DFT results

Calculations on Zr3NiO (space group Cmcm) (r2SCAN structure, axes a < c < b) with r2SCAN meta-GGA yield a ballistic conductance per area (across the (001) plane) of 0.405 ×10¹⁵ S/m², a ballistic conductance per area (across the (100) plane) of 0.545 ×10¹⁵ S/m², a ballistic conductance per area (across the (010) plane) of 0.411 ×10¹⁵ S/m², a ballistic conductance per area (across the (110) plane) of 0.532 ×10¹⁵ S/m², a ballistic conductance per area (across the (101) plane) of 0.553 ×10¹⁵ S/m² and a ballistic conductance per area (across the (011) plane) of 0.445 ×10¹⁵ S/m².
With rev-vdW-DF2, we obtain for bond scission in Mo(HCl)NCl2* to give MoNCl2* and HCl* on a β-Mo2N(001) slab terminated by Mo and N atoms (remark: this method puts whole depositions too far uphill; a bond is so stretched that an adsorbate may be little more than its pieces) a reaction energy (each species adsorbed separately) of -0.01 eV.
Calculations on a Ge atom (in Cl2Ge; bonded to 2 Cl, and to O and Ru of the surface) of reacted GeCl4 (split into Cl2Ge (on O and Ru) and 2 × Cl (on Ru)) on O(2×2)/Ru(0001) surface with hcp-site O at 1/4 ML coverage (coverage 0.99 per nm²) with RPBE ΔSCF on r2SCAN+rVV10 geometries (remark: its lab check passed, but had no case like this; a 3p hole stands in for the 3d one; other products may be lower) yield a core-level Ge 3d5/2 binding energy (from the Fermi level, calibrated to one measured line) of 30.11 eV.
Calculations on Al on Mg's site in MgO (space group Fm-3m) (charge +1, no free-carrier scattering, 1e20 defects/cm³) with PBEsol (partly with r2SCAN force constants) + T-matrix and Boltzmann transport (remark: the same calculation in r2SCAN missed its lab check on dopants that give free carriers; the defect's scattering is probably a little low) yield a reduction of the lattice thermal conductivity at 300 K of 8.4 % and an added thermal resistivity at 300 K of 1.7 m K/kW.
With harmonic transition-state theory on optB88-vdW//rev-vdW-DF2, we obtain for the reaction Al(EtCp)Cl* → Al(EtCp)* + Cl* on Al/Ni-terminated NiAl(110) (remark: the same calculation in rev-vdW-DF2 missed its lab check on barriers) a log10 of the forward rate constant in s⁻¹ (200 °C) of 10.6, a log10 of the forward rate constant in s⁻¹ (300 °C) of 10.9, a log10 of the forward rate constant in s⁻¹ (400 °C) of 11.1 and a log10 of the backward rate constant in s⁻¹ (300 °C, per site at unit coverages) of 12.3.
Calculations on a gain peak (mostly the O-H stretch of hydrogen-bonded OH bonded to two Al and Hf) in the infrared difference spectrum (after less before, reacting groups only, field normal to the surface, 20 cm-1 line width) of the step O-H* + Hf(OMe)4 → O-Hf(OMe)3* + MeOH on hydroxylated α-Al2O3(0001), with 15.3 bridging OH per nm² (1.4 nm² cell) with r2SCAN+rVV10 (remark: such values missed their lab check in r2SCAN+rVV10; the product may have lower forms) yield a harmonic wavenumber of 3622 cm-1.
With PBEsol on rescaled r2SCAN geometries, we obtain for a F_i center in WN (space group Pm-3m) (F takes a site of N and pushes that atom out, under 1 bar each of HF and H2, if no compound forms) (remark: not checked against measurements; the lowest interstitial has a host atom off its site, which may take a high barrier to reach; in the undisturbed crystal it would dissolve less, bind to vacancies much more strongly and perhaps move faster) a log10 of the solubility in F atoms per host atom (100 °C) of -31.8, a log10 of the solubility in F atoms per host atom (400 °C) of -19.5 and a log10 of the solubility in F atoms per host atom (800 °C) of -13.8.
Calculations on the reaction In(CH3)3(g) + NH2* → NH(In(CH3)2)* + CH4(g) (exchange with a surface group; the two bonds swap partners) at a surface Al atom on otherwise bare AlN(10-10) (a neighbouring N bears H, 1.23 nm² cell) with transition-state theory on RPBE//r2SCAN+rVV10 (remark: not checked against measurements; the reference surface relaxed to a lower form; the surface rearranged as it relaxed) yield a log10 of the rate of crossing the barrier in s⁻¹ (from the gas at 1 Torr, per free site, 1100 °C) of -3.4, a log10 of the rate of crossing the barrier in s⁻¹ (from the gas at 1 Torr, per free site, 1350 °C) of -2.8, a log10 of the rate of crossing the barrier in s⁻¹ (from the gas at 1 Torr, per free site, 1600 °C) of -2.4, a log10 of the rate constant of crossing the barrier in s⁻¹ (from the adsorbed state, 1100 °C) of 7.5, a log10 of the rate constant of crossing the barrier in s⁻¹ (from the adsorbed state, 1350 °C) of 8.4 and a log10 of the rate constant of crossing the barrier in s⁻¹ (from the adsorbed state, 1600 °C) of 9.0.
Calculations on CH3C(O)CHC(CH2)O on the Al/Sc-terminated (111) surface of Al3Sc with rev-vdW-DF2 yield a shortest bond from adsorbate O to surface Al of 1.92 Å, a shortest bond from adsorbate O to surface Sc of 2.16 Å, a longest C-C bond length within the adsorbate of 1.49 Å and a longest C-O bond length within the adsorbate of 1.41 Å.
Calculations on a pair of C11b WSi2(110) leads with 2.8 × 10¹⁴ atoms cm⁻² of O between them (listed from the bottom up, close-packed rows parallel) with r2SCAN meta-GGA (remark: this method missed its lab check; an idealized interface; a lower structure may exist) yield a work of separation (at the weakest cut) of 3.38 J/m².
With PBE0-D3(BJ)/SMD//B3LYP-D4, we obtain for Ge–H bond oxidation in GeH(GeH3)(OH)-H (germanium cluster model) by aqueous peracetic acid (PAA) (3 further explicit waters, etchant at 1 mol/L, one-step oxidation) (remark: this method missed its lab check; B3LYP-D4 and ωB97M-V disagree, so the saddle may be misplaced; ωB97M-V's barriers for Ge and SiGe are far above those from measured etch rates) a Gibbs energy barrier at 25 °C (largest rise from the reactants or any minimum reached first) of 93.1 kJ/mol and a log10 of the Eyring rate per bond in s⁻¹ (25 °C, 1 mol/L of etchant) of -3.5.
With optB86b-vdW, we obtain for a 4-monolayer-thick WS2 film stacked AbA/BcB/CbC/BaB from bottom to top (sites lettered from the bottom, anions in capitals) (remark: not checked against measurements) a valence band maximum relative to the vacuum above of -5.412 eV and a conduction band minimum relative to the vacuum above of -4.266 eV.
With PBE0-D3(BJ)/SMD//B3LYP-D4, we obtain for the aqueous cleavage of the Si-O bond of Si(OH)2-O in the ring Si(OH)2O(Si(OH)2O)3 (a cluster model of SiO2) by water (3 further explicit waters, in pure water, associative path) (remark: this method missed its lab check; the change with temperature is unreliable) a log10 of the Eyring rate per bond in s⁻¹ (80 °C, in pure water) of -0.2 and a log10 of the Eyring rate per bond in s⁻¹ (160 °C, in pure water) of 1.2.
Calculations on Si_Rh–V_Rh defect complex in RhSi (space group Pnma) with PBEsol + transition-state theory with r2SCAN vibrations (remark: the same calculation in r2SCAN missed its lab check on diffusion in compounds; a lower path may exist) yield a log10 of the defect's own diffusion coefficient in cm²/s at 300 °C (along a) of -26.5.
Calculations on a surface N atom (bonded to H and Si, and to Si of the adsorbate; 0.1 Å below the adsorbate-free surface's top heavy atom) beside the adsorbed product of the step N-H* + N-SiH(NMe2)2* → (N)2SiH(NMe2)* + HNMe2 (earlier: SiH(NMe2)3 binds at N-H and loses NMe2 as HNMe2) on β-Si3N4(0001) surface with 6.0 NH2 and 6.0 NH groups per nm² (coverage 0.67 per nm²) with r2SCAN ΔSCF on r2SCAN+rVV10 geometries (remark: its lab check passed, but had no case like this; the product may have lower forms) yield a core-level N 1s binding energy (from the vacuum level of the adsorbate-free surface, calibrated to one measured line) of 401.13 eV, a core-level N 1s binding-energy shift (relative to the substrate's own line) of 0.71 eV, an initial-state part of the N 1s shift (relative to the substrate's own line) of 0.18 eV and a final-state (screening) part of the N 1s shift (relative to the substrate's own line) of 0.53 eV.
Calculations on the Langmuir–Hinshelwood reaction NH3* + F* → NH2* + HF* on the Si termination of IrSi(011) (axis convention b < a < c) with harmonic transition-state theory on rev-vdW-DF2 (remark: this method missed its lab check on barriers; a lower minimum than the products' lies just after the saddle; no saddle was found on the path) yield a log10 of the backward rate constant in s⁻¹ (300 °C, per site at unit coverages) of 11.8.
With harmonic transition-state theory on optB88-vdW//rev-vdW-DF2, we obtain for the decomposition of SiClF3* into SiF3* and Cl* over the Mo/Si-terminated (110) facet of MoSi2 in its tetragonal phase (remark: the same calculation in rev-vdW-DF2 missed its lab check on barriers) a log10 of the forward rate constant in s⁻¹ (200 °C) of 8.5, a log10 of the forward rate constant in s⁻¹ (300 °C) of 9.2, a log10 of the forward rate constant in s⁻¹ (400 °C) of 9.6, a log10 of the backward rate constant in s⁻¹ (300 °C, per site at unit coverages) of -2.1 and a log10 of the reaction probability per collision from the gas (300 °C) of -2.5.
Calculations on an anatase TiO2 supercell of 16 formula units with 1 Sr substituting for Ti and 2 F for O (lowest arrangement found, stress-free, space group P-4m2, the ideal anatase cell's axes a ≤ b) with r2SCAN+rVV10 (remark: this method missed its lab check) yield a soft-mode frequency along a of 246 cm-1, a soft-mode frequency along b of 246 cm-1, a soft-mode frequency along c of 311 cm-1, a soft-mode share of the ionic permittivity along a of 0.28, a soft-mode share of the ionic permittivity along b of 0.28 and a soft-mode share of the ionic permittivity along c of 0.45.
With ωB97M-V//ωB97X-D3(BJ), we obtain for gaseous Ir(NH2) (name: amidoiridium) a ground-state spin multiplicity of 3.
Calculations on the gas-phase reaction Mo(MeCp)(CO)(NO) + HOSiH2OSiH2OH → MoH(OSiH2OSiH2OH)(MeCp)(CO)(NO) (second reactant: a molecular model of a pair of neighbouring silanols; surface modeled: silica) with ωB97X-D3(BJ) yield an activation entropy at 298 K and 1 bar (from separated reactants, singlet path) of -213.9 J/(mol K) and a zero-point contribution to the activation enthalpy (from separated reactants, singlet path) of -5.5 kJ/mol.
With ωB97M-V/C-PCM//B3LYP-D4 with no outer waters and a literature proton hydration energy, we obtain for the aqueous protolytic equilibrium [Rh(OH)(H2O)5]²⁺ ⇄ [Rh(OH)2(H2O)4]⁺ + H⁺ (remark: the same calculation in ωB97M-V/SMD missed its lab check) a pKa at 25 °C of -4.8.
With PBE0-D3(BJ)//ωB97X-D3(BJ), we obtain for the gas-phase dissociative electron attachment e⁻ + Sn(NH2)3 → Sn(NH2)2⁻ + NH2 (remark: not checked against measurements) a thermochemical threshold energy at 0 K of 1.12 eV.
Calculations on a Pb_Ga center in GaN (charge +1, no free-carrier scattering, 1e20 defects/cm³, averaged over directions) with r2SCAN + T-matrix and Boltzmann transport (remark: this method missed its lab check on dopants that give free carriers; the defect's scattering is probably a little low) yield a lattice thermal conductivity at 200 K of 131 W/(m K), a lattice thermal conductivity at 400 K of 80.4 W/(m K) and a lattice thermal conductivity at 600 K of 60.0 W/(m K).
With ωB97M-V//ωB97X-D3(BJ), we obtain for the gas-phase ion-pair formation e⁻ + TiCl4(PMe3) → TiCl4⁻ + PMe3⁺ + e⁻ (remark: not checked against measurements) a thermochemical threshold energy at 0 K of 5.51 eV.
With RPBE//r2SCAN+rVV10, we obtain for the reaction BH2* → BH* + H* (decomposition of an adsorbed fragment; the group's H moves to a surface Si atom that is three or more bonds from its site, and its B atom bonds to a surface Si atom that is two bonds from its site) at the two atoms of one dimer (Si-BH2 and Si-H) on otherwise clean 2×1 surface of fully strained Si0.5Ge0.5(001) on Si, in-plane strain −2.0% (2.36 nm² cell) (remark: not checked against measurements; a state with two lone dangling bonds may have a lower, spin-polarized form; one random arrangement of the alloy; the surface rearranged as it relaxed) a reaction energy of 0.02 eV.
Calculations on a freestanding 2.45-nm-thick (111)-oriented thin film of CoSi2 (space group Fm-3m) (24 atomic layers, both faces Si-terminated and cut 0.77 Å above the next Co layer) with r2SCAN meta-GGA yield a density of states at the Fermi level of 0.442 states/(eV atom).
With PBEsol ΔSCF on HSE06 geometries, we obtain for an O atom (bonded to 1 H at 0.98 Å and 2 Al at 1.78 to 1.87 Å; bonded to the added H; 2.4 Å into the amorphous Al2O3 from the interface) at an O vacancy with added 2 H (charge +4; 1.1 Å into the amorphous Al2O3 from the interface) in a stack of amorphous Al2O3/amorphous InGa3Zn2O8 heterostructure (remark: atoms' shifts narrowly missed their lab check; one small model of the interface; includes a wider rearrangement of the stack; atoms move off their sites; the passivant doesn't stay bonded at the defect) a core-level O 1s binding-energy shift (relative to the same atom without the defect) of 2.70 eV, an initial-state part of the O 1s shift (relative to the same atom without the defect) of 2.35 eV and a final-state (screening) part of the O 1s shift (relative to the same atom without the defect) of 0.35 eV.
With harmonic transition-state theory on rev-vdW-DF2, we obtain for the Al(CH3)3F* fragmentation step giving Al(CH3)2F* + CH3* on an Rh(111) slab (remark: this method missed its lab check on barriers; the path may not begin at the reactant's pose; DFT didn't follow the whole path) a log10 of the backward rate constant in s⁻¹ (300 °C, per site at unit coverages) of -1.9.
Calculations on gaseous RuH2(CO)4 with PBE0-D3(BJ) yield a dipole moment of 0.78 D, a HOMO energy of -8.29 eV, a calculated HOMO-LUMO gap of 7.05 eV, a zero-point energy of 128.2 kJ/mol, a standard entropy at 298 K of 413 J/(mol K) and a harmonic wavenumber of the strongest infrared band of 2150 cm-1.
Calculations on an O atom (bonded to 2 Hf at 2.03 to 2.12 Å and 1 Zr at 2.21 Å; 4.6 Å into the orthorhombic Hf0.5Zr0.5O2 from the electrode's outer plane that the polarization points towards) in a stack of orthorhombic Hf0.5Zr0.5O2 between W(001) electrodes with 6.0 more O per nm² with r2SCAN meta-GGA (remark: one small model of the interface; the stack has a lower, rebuilt form) yield a Bader charge of O (ground state) of -1.35 e and a gain of electrons on the atom with a core hole (in the bands within about 1 eV of the Fermi level) of 0.00.
Calculations on the reaction O-H* + Ru(tmm)(CO)3 → O-Ru(CO)3(tmm·H)* (Ru(tmm)(CO)3 = tricarbonyl(trimethylenemethane)ruthenium) at a full inhibitor layer of (3-aminopropyl)triethoxysilane (bound by APTES + H* → SiC7H18NO2* + C2H6O; 1.4 per nm²), less one molecule per cell, on amorphous SiO2 with 4.1 OH per nm² (1.45 nm² cell, gas at 10 Pa) with transition-state theory on ωB97M-V//r2SCAN+rVV10 (remark: not checked against measurements; from a constrained structure, not a true saddle; one patch of a glass that a learned potential made; the product can fall back, so it assumes a further step that takes 1 s; the slab has a lower form; with estimated vibrations) yield a log10 of the net rate per site in s⁻¹, ignoring competing reactions (150 °C) of -10.6, a log10 of the net rate per site in s⁻¹, ignoring competing reactions (250 °C) of -8.9 and a log10 of the net rate per site in s⁻¹, ignoring competing reactions (350 °C) of -7.9.
Calculations on gaseous Ni(CO)2(thf)⁻ (doublet, in loosely held pieces, anion of: dicarbonyl(tetrahydrofuran)nickel) with ωB97X-D3(BJ) yield a zero-point energy of 3.618 eV.